Computed values

## Sr₂AgZn (space group Amm2)
HSE06 results
remark: without LO-TO splitting
top zone-centre optical mode: 122 cm⁻¹

## SbNO (space group Cc), (001) biaxial strain, ε = -0.5%
rev-vdW-DF2 results
remark: doubtful: it relaxed to a cell whose proportions differ from the given one's by over 8%; without LO-TO splitting
top zone-centre optical mode: 739 cm⁻¹

## Cs₂HgSiSe₄ (space group I4̄), using the Cs₂HgGeSe₄ cell parameters
r2SCAN results
remark: without LO-TO splitting
top zone-centre optical mode: 389 cm⁻¹

## Sc₃Ag₂Zn (space group P4/mmm), using the Sc₃Cu₂Zn cell parameters
r2SCAN results
remark: without LO-TO splitting
top zone-centre optical mode: 248 cm⁻¹